First-principles data

With r²SCAN + Landauer transport, we obtain for the Σ83 (735)[11-2] symmetric tilt grain boundary in rock-salt ZrN (remark: this method missed its lab check on pure metals' clean boundaries; may not be converged) an ASR (area-specific resistance) of 1.29 fΩ m², a mean electron reflectivity of 59.8 % and an areal Landauer conductance of 0.4618 ×10¹⁵ S/m².